Calculated properties

compound; symmetry; case; theory; remark; result
WGe₂ (tungsten digermanide); Fmmm; -; TM; -; N(E) within ~0.4 eV of EF 0.256 states/eV per atom
Sc₇Cl₁₂; R-3; -; r2SCAN meta-GGA; -; "a-axis length 12.91 Å; c-axis lattice parameter 8.798 Å"
SrH4O2Cl2; C2/c; S substituting for Cl, 1 in 8; r2SCAN meta-GGA; doubtful: it includes the strain energy of another functional's geometry; substitution energy 3.24 eV
ScTi₇In₂C₄P₂; Aem2; well-separated dopants; HSE06 hybrid DFT; doubtful: it includes the strain energy of another functional's geometry; E_int of the pair (< 0 for attraction) -0.077 eV
KNa₂YI₆; R3; neutral interstitial hydrogen (Hᵢ), 30-atom supercell, referenced to the pure elements; DFT (PBEsol); -; formation enthalpy 1.81 eV
Ti₂NbRuAl₄; Pmmm; neutral interstitial hydrogen (Hᵢ), 32-atom supercell, referenced to the pure elements; r2SCAN+SOC; -; formation enthalpy 0.16 eV
Mg₃S₂Se (0 1 0) surface; Immm; 13.2-Å-thick slab; r2SCAN meta-GGA; -; calculated smallest direct gap 3.152 eV
Fe₄Pt₃CuNi; Cm; -; PET-OMat-S (machine-learned potential); -; "transverse acoustic velocity vT in polycrystalline form 2.325 km/s; Debye temperature from elastic constants 327.3 K"
TaFe₄Al₃ (1 1 0) surface; P4/mmm; 6.2-Å-thick slab; r2SCAN meta-GGA; -; "average nearest-neighbor distance ⟨dNN⟩ 2.507 Å; height difference between the highest and lowest nuclei in the film 4.681 Å; minimum interatomic distance 2.461 Å"
SrZrPd2; P4/mmm; -; DFT (PBEsol); -; Debye temperature from elastic constants 243.4 K
SrCa5Ag6; P2/m; neutral Ca vacancy (site 1 of 3), 24-atom cell, from the pure elements; BEEF-vdW; doubtful: it includes the strain energy of another functional's geometry; formation enthalpy 0.84 eV
LaLuO3; P3m1; (11-20) surface, 5.6 Å film; DFT (PBEsol); -; conduction band minimum below the vacuum level 1.44 eV